Computed values

AgGa₃Sr₂ [No. 25] by DFT-HSE06 -> electronic density of states near the Fermi level (within about 0.2 eV) 0.514 states/eV per atom
Ba₂LaO₆Ru [No. 2] by r2SCAN+D3(BJ)-ATM (remark: not the ground state) -> net magnetic moment μ 0.30 μB per atom